Pb2LaTaO6 (R-3) by CAM-B3LYP -> theoretical VBM–CBM gap 6.94 eV
CuCrO2 (Cmcm), uniaxially strained by +1.5% along [100] by B3PW91 -> theoretical VBM–CBM gap 3.51 eV [experiment: unstrained CuCrO2 (R-3m): band gap = 3.2 eV]
Be2C3 (Pnnm) by DD-RSH-CAM+SOC -> theoretical VBM–CBM gap 2.06 eV
3R-MoS2 (R3m), +1.2% shear strain between [1-100] and [0001] by RS-DDH -> theoretical VBM–CBM gap 1.44 eV
RbKAgRhH6 (P3m1) by HISS+SOC -> theoretical VBM–CBM gap 3.67 eV
orthorhombic GeS, uniaxially strained by -1.6% along [001] by TM -> theoretical VBM–CBM gap 1.15 eV [experiment: unstrained GeS (Pnma): band gap = 1.65 eV]
RbSbO2 (C2/c) by HSE -> theoretical VBM–CBM gap 3.22 eV
Ga2BAs3 (I-4m2), +1.5% biaxial strain in the (001) plane by PBEsol+D3(BJ) -> theoretical VBM–CBM gap 0.42 eV
CuNiGe3O8 (Cm), -2.25% biaxial strain parallel to (100), zero out-of-plane strain by GW (G0W0 from r2SCAN) -> theoretical VBM–CBM gap 3.73 eV
LaBiAl2O6 (R3), +1% equibiaxial strain in (0001) by HSE -> theoretical VBM–CBM gap 4.56 eV
LuNbO4 (Cmcm) by MVS -> theoretical VBM–CBM gap 4.97 eV
Cd6Te5Se (Cm) by WC -> theoretical VBM–CBM gap 0.40 eV
BaSrCrTaO6 (F-43m), at 4 GPa by r²SCAN (remark: not the ground state) -> theoretical VBM–CBM gap 1.95 eV
BaSnPbO3 (Cc) by BEEF-vdW -> theoretical VBM–CBM gap 1.74 eV
Cd3ZnS3Te (Pm) by r2SCAN+rVV10 -> theoretical VBM–CBM gap 1.23 eV
HfTa2N (P4/nmm), under an applied pressure of 6 GPa by DFT-LDA -> theoretical VBM–CBM gap 0.00 eV